Computed values

[MACE-MPA-0 (machine-learned potential)] Zr2CSe MAX phase (P63/mmc): volume = 16.6 Å³ per atom